- oxygen vacancy with an added nitrogen atom near the interface of monoclinic HfO$_2$(001) deposited on amorphous SiO$_2$, 2.5 Å into the monoclinic HfO2 from interface 1: r2SCAN (remark: one site in one model; includes a wider rearrangement of the stack; the same calculation in HSE06 missed its lab check) transition level above valence band of monoclinic HfO2 (+4/+3) 0.15 eV, transition level above valence band of monoclinic HfO2 (+3/+2) 0.27 eV